DFT results

Within r²SCAN, orthorhombic strontium metaborate (SrB₂O₄) (Pbcn) is found to have a formation energy of -2.9 eV atom⁻¹.
monoclinic Zr₅N₆ (C2/m) was studied in r²SCAN, where its formation energy equals -1.8 eV atom⁻¹.
Within r²SCAN, monoclinic ZnBe₂S₃ (Cc) is found to have a formation energy of -1.1 eV atom⁻¹.
hexagonal HfNiGa (P-62m) was studied in r²SCAN, where its formation energy equals -0.7 eV atom⁻¹.
Within r²SCAN, D022 VNi₃ is found to have a formation energy of -0.2 eV atom⁻¹.
orthorhombic UAl (Pmma) was studied in r²SCAN, where its formation energy equals -0.2 eV atom⁻¹.
tetragonal Ag₂BeSiTe₄ (I-42m) was studied in r2SCANh, where its formation energy equals -0.2 eV atom⁻¹.
Within r²SCAN, tetragonal Fe₆Ga₂B (P4/mmm) is found to have a formation energy of 0.0 eV atom⁻¹.
Within r²SCAN, anti-K2NiF4-type Ca₄As₂O (no spin) is found to have a formation energy of -2.0 eV atom⁻¹.
cubic ordered Mg₀.₂₅Hg₀.₇₅Te (P-43m) was studied in r²SCAN, where its formation energy equals -0.4 eV atom⁻¹.
hexagonal BaPdBi (P-6m2) was studied in r²SCAN, where its formation energy equals -0.9 eV atom⁻¹.
L21-Ni₂TiAl was studied in r²SCAN, where its formation energy equals -0.6 eV atom⁻¹.